First-principles data

[DFT-r2SCAN] SrAuSbTe3 (010) surface (P2_1/m), 8.8-Å-thick slab: EA = 3.71 eV
[DFT-r2SCAN] Sc5Co4Sn (110) surface (P4/mmm), 8.7-Å-thick slab (remark: doubtful): magnetic moment per atom = 0.23 Bohr magnetons per atom